Simulation summary

Task: estimate the HSE06 on r2SCAN geometries result for Ni on Si's site at the threading edge (a-type) dislocation in SiC (space group P63mc) (4H polytype, Burgers vector 1/3⟨11-20⟩, line along [0001], glide plane (1-100), lowest core structure found, one defect per 10.1 Å of line) (remark: the same calculation in r2SCAN missed its lab check in Si; may not be converged with the cell's size; a better reconstructed core would probably bind less).
Answer: E$_b$ to the dislocation (E$_b$ > 0 attractive), E$_F$ − E$_{VBM}$ = 0.97 eV 2.69 eV and E$_b$ to the dislocation (E$_b$ > 0 attractive), E$_F$ − E$_{VBM}$ = 1.89 eV 2.34 eV

Q: What does r2SCAN on HSE06 geometries give for a scandium-for-lanthanum substitution ($\mathrm{Sc_{La}}$) in hexagonal lanthanum oxide (charge +1, spin 1/2, about Cs symmetry, nucleus: La with 7 O at 2.33 to 2.71 Å, 5.25 Å from the atom with the most spin, mean of 2 alike) (remark: the isotropic part lacks core polarization)?
A: The isotropic part of the ¹³⁹La hyperfine tensor is 1.12 MHz and the anisotropic ¹³⁹La hyperfine coupling constant b (A∥ = a + 2b) is 1.79 MHz.

Q: What does r2SCAN give for an extra O atom in amorphous Ni60Nb40 (in one cell, at the most stable site, with nearby atoms Nb 2.07, Nb 2.07, Nb 2.10, Nb 2.27, Nb 2.45 Å away, without zero-point energy) (remark: not checked against measurements; a learned potential made the glass)?
A: The energy of solution per solute atom at the most favorable site with respect to gas-phase triplet O$_2$ is -3.68 eV.

Task: estimate the r2SCAN+rVV10 result for the reaction Zr* + 4 F* + PMe3(g) → Zr vacancy + ZrF4(PMe3)(g) at a top Zr atom (originally bonded to 6 F) on amorphous ZrF4 (1.39 nm² cell) (remark: not checked against measurements; one site of one small amorphous model).
Answer: overall reaction energy, normalised to the number of atoms removed 2.06 eV

Q: What does rev-vdW-DF2 give for the elementary step H$_2$O(ads) + Cl(ads) → HCl(ads) + OH(ads) on NiSi(010) (Ni/Si termination, axes b < a < c)?
A: The O-H bond length in the transition state (breaking bond) is 1.29 angstrom, the length of the forming H-Cl bond in the transition state is 1.51 angstrom, the magnitude of the imaginary frequency at the transition state in the rigid-slab approximation is 380 cm-1, the Bader charge on the adsorbate in the transition state (net) is -0.76 e and the ΔE$_{ZPE}$‡ for the forward reaction is -0.12 eV.

Q: What does r2SCAN+rVV10 give for the reaction S(g) → S(surface) on Au(100) slab, initially bare, with S surface coverage of 11.9 atoms per square nanometre (in-plane supercell area: 1.34 nm2) (remark: this method missed its lab check; a rebuilt layer, which a real surface needn't reach)?
A: The mean reaction energy between zero coverage and this coverage is -3.37 eV.

Task: estimate the rev-vdW-DF2 result for the reaction SiHCl3* → SiHCl2* + Cl* on Si-terminated tetragonal WSi2(112) precovered with 6.4 Br per nm² (1.24 nm² cell) (remark: this method missed its lab check on clean surfaces' barriers; the surface itself rearranges; the layer has a lower arrangement that the search missed; the barrier may be too high, as the path starts above the reactants' lowest state; the layer rearranges into a higher form than its reference, and a lower one may exist).
Answer: intrinsic activation energy of the surface step, from the adsorbed reactant 2.03 eV

Q: What does r2SCAN on r2SCAN+rVV10 geometries give for a Co atom (bonded to H, 4 C and Co, and to Rh of the surface) of intact adsorbed dicobalt hexacarbonyl tert-butylacetylene on bare Rh(111) (coverage 1.01 per nm²) (remark: partly dissociated, with a bond stretched by over 18%; at best metastable, as a reacted form is lower)?
A: The ground-state Bader charge of Co is 0.54 e, the final-state Bader charge of Co, including the core-hole charge is 0.40 e and the adsorbate Bader electron gain in the core-hole state (overstates charge transfer) is 0.98.

Q: What does HSE06 give for Ti_Si–H near the interface of HfO$_2$/SiO$_2$ on Si$_{0.75}$Ge$_{0.25}$(001) biaxially strained to Si (distance into Si$_{0.75}$Ge$_{0.25}$ from interface 1: 3.2 Å (upper (001) face of Si$_{0.75}$Ge$_{0.25}$, SiO$_2$ overlayer)) (remark: one site in one model; the passivant doesn't stay bonded at the defect)?
A: The net spin magnetic moment in charge state +1 is 0.00 Bohr magnetons.

Q: What does HSE06 give for C on O's site next to Si on Al's site in alpha-Al2O3 (space group R-3c) (in its lowest form at each charge) (remark: the supercell may bias an open shell's anisotropy; not checked against measurements)?
A: The thermodynamic transition level ε(+1/0) relative to the valence band maximum at a hydrostatic volumetric strain of -1.5% is 3.097 eV, the thermodynamic transition level ε(+1/0) relative to the valence band maximum at a hydrostatic volumetric strain of +1.5% is 3.085 eV, the CTL (+1/0) referenced to the valence band edge, -2% in-plane biaxial strain on (001) is 3.116 eV, the CTL (+1/0) referenced to the valence band edge, +2% in-plane biaxial strain on (001) is 2.873 eV, the Fermi level above E$_V$ at which the stable charge state changes between +1 and 0, for the lowest-energy defect orientation at -1% strain under uniaxial stress along [100] is 3.106 eV and the Fermi level above E$_V$ at which the stable charge state changes between +1 and 0, for the lowest-energy defect orientation at +1% strain under uniaxial stress along [100] is 3.061 eV.

Q: What does rev-vdW-DF2 give for CCHCHCHC adsorbed on Ir(111) precovered with 5.8 O per nm² (1.03 nm² cell) (remark: the layer rearranges into a higher form than its reference, and a lower one may exist)?
A: The d$_{min}$(C–Ir), adsorbate C to surface Ir is 1.98 angstrom, the longest C–C bond in the adsorbed species is 1.41 angstrom and the intra-adsorbate C–H bond length is 1.09 angstrom.

Q: What does LAK on r2SCAN geometries give for an In atom (bonded to 5 O; to 6 O without the defect; 2.56 Å from the defect) at an O vacancy (charge +2; the missing O was bonded to 1 In, 1 Ga and 2 Zn; nearest metals Zn at 1.9 Å, Zn at 2.2 Å, Ga at 2.4 Å, In at 2.6 Å and Zn at 3.1 Å) in amorphous In-Ga-Zn oxide (In:Ga:Zn = 5:1:6) (remark: such values missed their lab check, which had only other elements; a learned potential made the glass; the sign means little, as η is near 1)?
A: The quadrupole coupling constant C_Q of ¹¹⁵In is 210 MHz.

Task: estimate the r2SCAN result for N vacancy close to the Si(111)/Si$_3$N$_4$ interface (depth 4.5 Å in a-Si$_3$N$_4$ from interface 1, site with 3 Si bonds, Fermi level at the Si valence-band maximum, referenced to N$_2$ molecules) (remark: one site in one model; not checked against measurements).
Answer: defect formation energy E$_f$ for q = +1 4.58 eV, defect formation energy E$_f$ for q = 0 4.82 eV and defect formation energy E$_f$ for q = -1 4.14 eV

Task: estimate the r2SCAN+rVV10 result for the removal of one surface atom as GeH4(g) on initially bare Si$_{0.5}$Ge$_{0.5}$(100)-p(2×2) with buckled dimers after adsorption of 4.9 H per nm² (in-plane supercell area: 1.23 nm2) (remark: not checked against measurements; an upper bound; one random arrangement of the alloy).
Answer: energy of removal at the most favourable site found, using surface ligands where any are needed 5.30 eV

Task: estimate the r2SCAN result for Zn$_2$SnO$_4$ (P$_{4122}$) doped with Sb on 3.12% of the Zn sites (7.7×10²⁰ cm⁻³) (periodic neutral impurity centers of point group 2, first coordination shell of 4 O, pristine r2SCAN lattice vectors, non-SOC calculation) (remark: not checked against measurements).
Answer: computed band gap E$_g$ of the undoped host 2.006 eV

Q: What does r2SCAN+rVV10//rev-vdW-DF2 give for the reaction Cu(hfac)2* → Cu(hfac)* + hfac* on Al-terminated θ-CuAl2(001) precovered with 1.6 CH3CH(CH2)CH3 per nm² (1.83 nm² cell, hfac: hexafluoroacetylacetonate) (remark: the same calculation in rev-vdW-DF2 missed its lab check on clean surfaces' barriers; the surface itself rearranges; an adsorbed state may be short-lived; it may split as it lands; the layer has a lower arrangement that the search missed; the saddle has no imaginary mode on a rigid slab)?
A: The intrinsic activation energy of the surface step, from the adsorbed reactant is 0.07 eV.

Q: What does LAK on r2SCAN geometries give for a Ga atom (bonded to 4 O; 2.31 Å from the defect) at interstitial H (charge -1; as a hydroxyl; nearest metals Ga at 2.3 Å, Ga at 2.5 Å, Ga at 2.6 Å, Ga at 2.7 Å and Ga at 2.7 Å) in amorphous indium gallium oxide with an atomic In:Ga ratio of 1:5 (remark: such values missed their lab check; a learned potential made the glass; metals trap two of the electrons, and in HSE06 such forms are almost never as stable as charge +1; includes a lasting rearrangement of the glass)?
A: The C_Q(⁷¹Ga) is -22.1 MHz.

Task: estimate the ωB97M-V/SMD//B3LYP-D4 result for the fourth transition state in the aqueous cleavage of the Si-O bond of Si(NH2)2(OH)-OSiH3 (a cluster model of silicon oxynitride) by HO2⁻ (keeping its O-O bond) (3 further explicit waters, etchant at 1 mol/L, associative path; at this point: Si-O breaks).
Answer: Si-O Wiberg bond order (bond to the leaving group) 0.15, IAO partial charge of the central Si 1.77 e and q$_{IAO}$(leaving O) -1.07 e

Q: What does LAK on r2SCAN geometries give for an O atom (bonded to 1 In and 3 Zn; 3.33 Å from the defect) at an O vacancy (charge +2; the missing O was bonded to 4 Zn; nearest metals Zn at 2.1 Å, Zn at 2.4 Å, Zn at 2.5 Å, Zn at 3.1 Å and Zn at 3.2 Å) in amorphous indium zinc oxide with an atomic In:Zn ratio of 1:5 (remark: such values missed their lab check; a learned potential made the glass; includes a lasting rearrangement of the glass)?
A: The ¹⁷O quadrupole coupling constant (C_Q) is 1.27 MHz.

Q: What does r2SCAN on r2SCAN+rVV10 geometries give for HfS$_2$, P-3m1 phase, with 2.08% of Hf replaced by Ta (3.1 × 10^20 cm^-3) (layered bulk, neutral dopants in a periodic supercell, undoped r2SCAN+rVV10 lattice parameters, without SOC) (remark: not checked against measurements; its carriers are neither clearly free nor bound)?
A: The spin magnetic moment per dopant atom is 0.82 Bohr magnetons, the Ta magnetic moment is 0.28 Bohr magnetons and the magnetic moment μ$_{NN}$ on the neighbors of Ta is 0.01 Bohr magnetons.

Q: What does r2SCAN give for an In atom (bonded to 6 O; 3.76 Å from the defect) at an O vacancy with one H 2.6 Å away (charge -1; as H on metal; the missing O was bonded to 3 In and 1 Ga; the metals nearest to the vacant site are In at 1.7 Å, Ga at 2.2 Å, In at 2.2 Å, Ga at 2.5 Å and Ga at 3.5 Å) in amorphous indium gallium oxide with an atomic In:Ga ratio of 2:1 (remark: not checked against measurements; a learned potential made the glass; metals trap two of the electrons, and in HSE06 such forms are almost never as stable as charge +1; without the cell's charged background, about 0.2 eV higher per unit of positive charge; with the core hole its sign may differ)?
A: The In 1s binding energy shift without final-state effects, relative to the In average in the defect-free film is -0.37 eV and the ΔE$_B$(In 1s, initial state) with respect to the same site in the defect-free cell is -0.31 eV.

Task: estimate the HSE06 on r2SCAN geometries result for an O atom (bonded to 2 In and 2 Zn at 2.00 to 2.21 Å) in amorphous In-Zn oxide (In:Zn = 1:1) (defect-free, quenched sample 5) (remark: such values missed their lab check; a learned potential made the glass).
Answer: ¹⁷O quadrupole coupling constant (C_Q) 1.38 MHz

Task: estimate the r2SCAN result for the 12 O atoms (those within 4 Å of the defect) at an O vacancy (charge 0; the missing O was bonded to 2 Ga and 2 Zn; nearest metals Zn at 1.6 Å, Zn at 1.6 Å, Ga at 1.9 Å, Ga at 2.5 Å and Ga at 3.5 Å) in amorphous gallium zinc oxide with an atomic Ga:Zn ratio of 2:1 (remark: not checked against measurements; a learned potential made the glass).
Answer: average initial-state O 1s core-level binding energy shift relative to the same atoms in the defect-free structure 0.03 eV

Q: What does transition-state theory on HSE06//r2SCAN+rVV10 with r2SCAN+rVV10's prefactor give for Al on 1L 1T-ZrS$_2$ (one adsorbed atom) (remark: the same calculation in r2SCAN+rVV10 missed its lab check on barriers; the program warned about an electronic state; may depend on the cell and k-mesh; only a scale, as the barrier is under 3 kT)?
A: The hopping rate per path in the easiest direction at 400 °C is 2.2e+11 s⁻¹.